Simulation summary

* clean (110) surface of tungsten in comparison with amorphous SiO₂ bearing 4.1 OH per square nanometer, initial uptake of bis(2,4-dimethylpentadienyl)ruthenium with no inhibitor, at 10 Pa precursor: transition-state theory on rev-vdW-DF2//r2SCAN+rVV10 (no better than guessing on published processes) (remark: this method missed its lab check on sticking probabilities; first steps on ideal surfaces, not a film's selectivity; one patch of a glass that a learned potential made; the slab has a lower form; this approach missed its lab check on selectivity; uptake on SiO2 is rough; uptake on W(110) may be too high) log10 of the uptake rate on W(110) over that on SiO2 (150 °C) 9.5, log10 of the uptake rate on W(110) over that on SiO2 (250 °C) 8.4, log10 of the uptake rate on W(110) over that on SiO2 (350 °C) 7.9